First-principles data

According to SOGGA, BeHg3STe3 (Pmm2, No. 25) (remark: doubtful: it includes the strain energy of another functional's geometry) has a heat of formation of -0.14 eV/atom. According to SOGGA, GeTe3 (P2_1/m, No. 11) (remark: doubtful: it includes the strain energy of another functional's geometry) has a heat of formation of 0.02 eV/atom. According to LAK, Ga2Al2NSb3 (C2, No. 5) (remark: doubtful: it includes the strain energy of another functional's geometry) has a heat of formation of -0.23 eV/atom. At the HSE level, Sr2LiAgP2 (Pmm2) shows a heat of formation of -0.90 eV/atom. At the GGA-PBEsol level, SnCu2SeS2 (C2/m) shows a heat of formation of -0.18 eV/atom. At the MACE-MPA-0 (machine-learned potential) level, Sr5N2Se2 (C2/m, No. 12) shows a heat of formation of -1.15 eV/atom. At the LDA level, Pt2B (P4/mmm) (remark: doubtful: it includes the strain energy of another functional's geometry) shows a heat of formation of -0.08 eV/atom. At the GGA-PBEsol level, Mg2Pt4B (Cmmm, No. 65) shows a heat of formation of -0.59 eV/atom.